| Formula | Space group | System | Method | Remark | Maximum host-atom displacement [Å] |
|---|---|---|---|---|---|
| K₃TiTa₂O₉ | P-3m1 | point defect Oᵢ (q = 0), 30-atom supercell | r2SCAN | - | 0.528 |
| ScPtGa | P-6m2 | point defect V_Ga (q = 0), 36-atom supercell | r2SCAN | doubtful: the cells may differ in a second way, such as a distortion that only some of them made, so their differences needn't come from the stated change | 0.411 |